DFT results

r2SCAN+D3(BJ) run on TiTaAl4 (I-4m2), neutral N interstitial, 24-atom cell, from the pure elements finished: E_f = -0.86 eV
PET-MAD-S 1.6 (machine-learned potential) run on Ti₄Mg₂CN (#164) finished: ΔEf = -0.82 eV atom⁻¹
r2SCAN meta-GGA run on Ni₂Co₅(001) surface (#12), d_slab = 5.4 Å finished: γ_surf = 2.63 J m⁻²
DFT (PBEsol) run on GaZn₂Nb (#123), neutral antisite Zn on the Nb sublattice (Zn_Nb), 32-atom host supercell finished: electronic DOS in a window of about ±0.4 eV centered on the Fermi energy = 0.277 states/eV per atom
SCAN run on Zn₂HgTe₃(010) surface (#44), d_slab = 19.7 Å finished: ionization potential = 5.08 eV
SOGGA run on Y₄N₃(100) surface (#139), d_slab = 7.3 Å finished: E_vac − EF = 2.31 eV
PET-OMAD-S (machine-learned potential) run on Zn₆Ir₃Mg₂(100) surface (#12), d_slab = 8.6 Å finished: γ_surf = 1.56 J m⁻²
DFT-LDA run on Ca3PBr2Cl (P4/mmm) finished: volume per atom = 26.0 Å³ per atom
r2SCAN+D4 run on CdMgSe₂ (#115), Sb substituting for Se (Sb_Se), 1 out of 16 finished: total spin magnetic moment of the cell = 1 μ_B, largest local magnetic moment (spin contribution) = 0.340 μ_B
MACE-MPA-0 (machine-learned potential) run on Pd₂B (#58), In substituting for Pd (In_Pd), 1 out of 16 (remark: doubtful: it relaxed to a cell whose proportions differ from the given one's by over 8%) finished: energy of substitution = 1.55 eV
r2SCAN meta-GGA run on Hg₃Cd₄MgS₈ (#156), Sb substituting for Hg (Sb_Hg) (site 3 of 3), 1 out of 9 (remark: doubtful: the moment doesn't fit the electron count, so bands are partly filled on this k-mesh) finished: total spin magnetic moment of the cell = 0.556 μ_B, largest local magnetic moment (spin contribution) = 0.193 μ_B
HSE06 hybrid DFT run on Mn2FeInN (P4/mmm), neutral Fe-on-In antisite, 30-atom cell finished: electronic DOS in a window of about ±0.4 eV centered on the Fermi energy = 0.296 states/eV per atom, spin polarisation near the Fermi level = -20.28 %, total spin magnetic moment of the cell = 63.04 μ_B, largest local magnetic moment (spin contribution) = 3.665 μ_B